Computed values

HfN2Ta (space group Amm2) was studied in GGA-PBE, where its DOS within ~0.4 eV of E_F equals 0.315 states/eV per atom.

HfMoN2 (space group P-6m2) was studied in LAK, where its DOS within ~0.4 eV of E_F equals 0.238 states/eV per atom.